DFT results

an antiparallel bilayer of CdI2 in AbC AcB stacking (sites lettered from the bottom, anions in capitals) was studied in r2SCAN+rVV10 (remark: not checked against measurements), where its Δφ (electrostatic potential in vacuum, above minus below) equals 2.2 mV, its mean on-site electrostatic potential of the top layer with respect to that of the bottom layer equals 3.3 mV and its 2D electron density lost by the bottom layer to the top layer equals -0.10 ×10¹² cm⁻².

Within HSE06-D3(BJ) on r2SCAN+rVV10 geometries, a bilayer of GaSe-type GaInS2 (S-Ga-In-S from the bottom) in AbbA AbbA stacking (stacking order: bottom → top, anions: uppercase) (remark: not checked against measurements) is found to have a Δφ (electrostatic potential in vacuum, above minus below) of -812.1 mV.

a bilayer of ZrSSe (S-Zr-Se from the bottom) on GaSe midway between AbbA BcA and AbbA CaB stacking (sites lettered from the bottom, anions in capitals, strained to a common lattice) was studied in HSE06-D3(BJ) on r2SCAN+rVV10 geometries (remark: not checked against measurements), where its Δφ (electrostatic potential in vacuum, above minus below) equals -76.0 mV.

Within HSE06-D3(BJ) on r2SCAN+rVV10 geometries, a bilayer of H-WSTe (S-W-Te from the bottom) in AbA AbA stacking (stacking order: bottom → top, anions: uppercase) (remark: not checked against measurements) is found to have a Δφ (electrostatic potential in vacuum, above minus below) of 2918.8 mV.

a bilayer of boron phosphide on WSSe (S-W-Se from the bottom) in AbA Ab stacking (sites labeled bottom to top, uppercase for anions and lowercase for cations, strained to the same lattice parameter) was studied in HSE06-D3(BJ) on r2SCAN+rVV10 geometries (remark: not checked against measurements), where its Δφ (electrostatic potential in vacuum, above minus below) equals 793.0 mV.

Within optB86b-vdW, an antiparallel bilayer of CdCl2 on SnSe2 in AbC CbA stacking (sites lettered from the bottom, anions in capitals, strained to a common lattice) (remark: not checked against measurements) is found to have a Δφ (electrostatic potential in vacuum, above minus below) of 47.6 mV.

Within optB86b-vdW, HfSSe (S-Hf-Se from the top) on HfS<sub>2</sub> halfway between AbC AcB and AbC BaC stacking (sites labeled bottom to top, uppercase for anions and lowercase for cations, strained to the same lattice parameter) (remark: not checked against measurements) is found to have a Δφ (electrostatic potential in vacuum, above minus below) of 0.9 mV.

a 3-layer stack of α-In2Se3 (fourfold side down) in AbBcA CaAbC BcCaB stacking (stacking order: bottom → top, anions: uppercase) was studied in optB86b-vdW (remark: not checked against measurements; rough, as the gap is nearly or fully closed), where its Δφ (electrostatic potential in vacuum, above minus below) equals -2346.9 mV and its vertical 2D polarization (up is positive) equals -20.78 pC/m.

a bilayer of GaSe-type Ga2SSe (S-Ga-Ga-Se from the bottom) on HfS2 in AbC BccB stacking (sites labeled bottom to top, uppercase for anions and lowercase for cations, strained to the same lattice parameter) was studied in optB86b-vdW (remark: not checked against measurements), where its Δφ (electrostatic potential in vacuum, above minus below) equals 255.2 mV, its in-plane rigid-layer mode frequency equals 12.1 cm^-1 and its rigid-layer compressional mode frequency equals 29.1 cm^-1.

Within HSE06-D3(BJ) on r2SCAN+rVV10 geometries, a vertically stacked bilayer of SnSSe over ZrSe<sub>2</sub> (SnSSe ordered Se-Sn-S from below) at the midway point between AbC AbC and AbC BcA stacking (sites labeled bottom to top, uppercase for anions and lowercase for cations, strained to the same lattice parameter) (remark: not checked against measurements) is found to have a Δφ (electrostatic potential in vacuum, above minus below) of -313.1 mV.

a parallel bilayer of CdI2-type ZnBr2 on ZrS2 in AbC CaB stacking (sites lettered from the bottom, anions in capitals, strained to a common lattice) was studied in rev-vdW-DF2 (remark: not checked against measurements), where its Δφ (electrostatic potential in vacuum, above minus below) equals 133.4 mV.

a parallel bilayer of GaSe in AbbA BccB stacking (at +4% biaxial strain, sites lettered from the bottom, anions in capitals) was studied in optB86b-vdW (remark: not checked against measurements), where its Δφ (electrostatic potential in vacuum, above minus below) equals -13.0 mV, its in-plane rigid-layer mode frequency equals 14.7 cm^-1, its rigid-layer compressional mode frequency equals 25.8 cm^-1 and its mean on-site electrostatic potential of the top layer with respect to that of the bottom layer equals -15.1 mV.

a bilayer of GaSe-type GaInSe2 (Se-Ga-In-Se from the bottom) on ZrSe2 in AbC AccA stacking (sites labeled bottom to top, uppercase for anions and lowercase for cations, strained to the same lattice parameter) was studied in rev-vdW-DF2 (remark: not checked against measurements), where its Δφ (electrostatic potential in vacuum, above minus below) equals -192.5 mV, its in-plane rigid-layer mode frequency equals 14.3 cm^-1 and its rigid-layer compressional mode frequency equals 28.5 cm^-1.

a stack of two MoSSe monolayers with opposing dipoles (Se-Mo-S/S-Mo-Se) in the AbA BcB arrangement (at 2 GPa vertical pressure, sites listed from the bottom up, capitals for anions) was studied in HSE06-D3(BJ) on r2SCAN+rVV10 geometries (remark: not checked against measurements), where its Δφ (electrostatic potential in vacuum, above minus below) equals -90.6 mV.

Within rev-vdW-DF2, a bilayer of α-In2Se3-type Al2Se3 (fourfold side down) midway between AbBcA BaAcB and AbBcA CbBaC stacking (sites lettered from the bottom, anions in capitals) (remark: not checked against measurements; rough, as the gap is nearly or fully closed) is found to have a Δφ (electrostatic potential in vacuum, above minus below) of -3299.9 mV.

Within optB86b-vdW, ZrSSe/ZrSe<sub>2</sub> heterobilayer (top/bottom) in AbC/CaB stacking, upper layer Se-Zr-S bottom to top (sites labeled bottom to top, uppercase for anions and lowercase for cations, strained to the same lattice parameter) (remark: not checked against measurements) is found to have a Δφ (electrostatic potential in vacuum, above minus below) of 63.4 mV.